First-principles data

HSE06 run on AgCuFr2O4 (Amm2), +2% uniaxial strain along [100] finished: longest distance from O to its first shell of neighbours = 1.994 Å, mean transverse strain = -0.455 %
r2SCAN run on titanium orthosilicate (TiSiO4) (Cmmm) finished: longest distance from O to its first shell of neighbours = 1.997 Å
r2SCAN run on β-gallia (C2/m), +3% biaxial strain in the (010) plane finished: longest distance from O to its first shell of neighbours = 2.090 Å, strain normal to the (010) plane = -1.605 %
r2SCAN run on HfGeO4 (Cmmm), +3% biaxial strain in the (001) plane finished: longest distance from O to its first shell of neighbours = 2.162 Å, strain normal to the (001) plane = -1.670 %
r2SCAN run on BiSb3O8 (C2), +3% biaxial strain in the (001) plane, other dimensions held (remark: doubtful: two programs disagree under PBEsol) finished: longest distance from O to its first shell of neighbours = 2.236 Å
r2SCAN run on Sn2PtCdO6 (Cmmm), -1.5% uniaxial strain along [001] finished: longest distance from O to its first shell of neighbours = 2.342 Å, mean transverse strain = 0.368 %
r2SCAN run on paramontroseite vanadium(IV) oxide, +1.2% biaxial strain in the (010) plane finished: longest distance from O to its first shell of neighbours = 2.092 Å, strain normal to the (010) plane = -0.216 %
r2SCAN run on orthorhombic potassium metaniobate, +1.6% biaxial strain in the (010) plane finished: longest distance from O to its first shell of neighbours = 2.025 Å, strain normal to the (010) plane = -0.798 %
r2SCAN run on tantalum(V) oxide (Ta2O5) (Pmmn), -1.5% uniaxial strain along [010] finished: longest distance from O to its first shell of neighbours = 2.171 Å, mean transverse strain = 0.529 %
r2SCAN run on thortveitite (scandium pyrosilicate), -1.5% biaxial strain in the (100) plane finished: longest distance from O to its first shell of neighbours = 1.625 Å, strain normal to the (100) plane = 1.236 %
HSE06 run on PtLi2K2O4 (C2/m), +1% uniaxial strain along [001] finished: longest distance from O to its first shell of neighbours = 2.067 Å, mean transverse strain = -0.249 %
r2SCAN run on Hf3CO2 (Immm), +1% biaxial strain in the (001) plane finished: longest distance from O to its first shell of neighbours = 2.389 Å, strain normal to the (001) plane = -1.284 %